Simulation summary

formula & symmetry & system & theory & result \\
\hline
silicon monoselenide (SiSe) & Cmcm, no. 63 & - & rev-vdW-DF2 & density 4.26 g/cm³; energy above competing phases 324 meV/atom; states at Fermi level 0.04 per eV per atom \\
NaPdCu2ZnBi & Cm, no. 8 & - & DFT (r2SCAN) & density 8.83 g/cm³; energy above competing phases 172 meV/atom; cohesive energy 2.94 eV/atom; states at Fermi level 0.181 per eV per atom \\
BePdO3 & R-3c & - & DFT (r2SCAN) & density 5.92 g/cm³; energy above competing phases 137 meV/atom; cohesive energy 4.61 eV/atom \\
AgNpO4 & P21/c, no. 14 & - & DFT (r2SCAN) & density 8.19 g/cm³; energy above competing phases 40 meV/atom; cohesive energy 5.10 eV/atom \\
CdZnAsI & Pna21, no. 33 & - & r²SCAN+rVV10 & density 5.25 g/cm³; energy above competing phases 24 meV/atom; cohesive energy 2.24 eV/atom \\
Be3GePN5 & P21, no. 4 & - & DFT (r2SCAN) & density 4.00 g/cm³; energy above competing phases 6 meV/atom; cohesive energy 5.26 eV/atom \\
HfIr6InB & P4/nmm & - & DFT (r2SCAN) & density 18.50 g/cm³; energy above competing phases -13 meV/atom; cohesive energy 6.98 eV/atom; states at Fermi level 0.39 per eV per atom \\
KNaLiP7 & Pbca, no. 61 & - & DFT (r2SCAN) & density 1.97 g/cm³; energy above competing phases 18 meV/atom; cohesive energy 3.16 eV/atom \\
Tl2Ba2Bi2Mg11F34 & P-1, no. 2 & - & DFT (r2SCAN) & density 5.06 g/cm³; energy above competing phases 30 meV/atom; cohesive energy 4.72 eV/atom \\
ZnBeSeS & R3m & - & r²SCAN+rVV10 & density 4.23 g/cm³; energy above competing phases 64 meV/atom; cohesive energy 3.81 eV/atom \\
CsGaCl3 & Fm-3m, no. 225 & - & r²SCAN+rVV10 & density 3.64 g/cm³; energy above competing phases 88 meV/atom; cohesive energy 3.27 eV/atom \\
Na2CaTe & I4/mmm & - & r²SCAN+rVV10 & density 2.44 g/cm³; energy above competing phases 76 meV/atom; cohesive energy 2.63 eV/atom; states at Fermi level 0.30 per eV per atom \\
LuSc2Ir3 & Cmmm, no. 65 & treated as non-magnetic & DFT (r2SCAN) & density 13.51 g/cm³; cohesive energy 6.69 eV/atom; states at Fermi level 0.245 per eV per atom \\
Mg2VO3 & P-3m1 & - & DFT (r2SCAN) & density 4.32 g/cm³; energy above competing phases 12 meV/atom; cohesive energy 5.49 eV/atom \\
Hg2Ta3Se6 & P3m1, no. 156 & - & DFT (PBEsol) & density 9.39 g/cm³; energy above competing phases 28 meV/atom; states at Fermi level 0.75 per eV per atom \\
CaMg18BeSe19S & P3m1, no. 156 & - & r²SCAN+rVV10 & density 4.13 g/cm³; energy above competing phases 30 meV/atom; cohesive energy 3.80 eV/atom \\
Cs3Rb5(SH)4I4 & R3m & - & r²SCAN+rVV10 & density 3.35 g/cm³; energy above competing phases 28 meV/atom; cohesive energy 2.94 eV/atom \\
Nb3W & Fm-3m & - & DFT (PBEsol) & density 11.34 g/cm³; energy above competing phases 8 meV/atom; states at Fermi level 1.07 per eV per atom \\
Nb4VBeZn2 & I4/mcm, no. 140 & - & DFT (r2SCAN) & density 7.58 g/cm³; energy above competing phases 71 meV/atom; cohesive energy 4.71 eV/atom; states at Fermi level 0.70 per eV per atom \\
RuAl3 & I4/mmm, no. 139 & - & DFT (r2SCAN) & density 5.34 g/cm³; energy above competing phases 128 meV/atom; cohesive energy 4.74 eV/atom; states at Fermi level 0.33 per eV per atom \\
Na3AuB3H3 & Im-3, no. 204 & - & DFT (r2SCAN) & density 2.75 g/cm³; energy above competing phases 98 meV/atom; cohesive energy 3.45 eV/atom; states at Fermi level 0.09 per eV per atom \\
LiPo4Te3 & Pbam, no. 55 & treated as non-magnetic & r²SCAN+rVV10 & density 7.62 g/cm³; cohesive energy 2.55 eV/atom; states at Fermi level 0.311 per eV per atom \\
LiCuO2 & P21/c, no. 14 & - & r²SCAN+U & density 4.76 g/cm³; energy above competing phases -33 meV/atom \\
Rb2PrInCl6 & P21/c & - & r²SCAN+rVV10 & density 3.18 g/cm³; energy above competing phases 72 meV/atom \\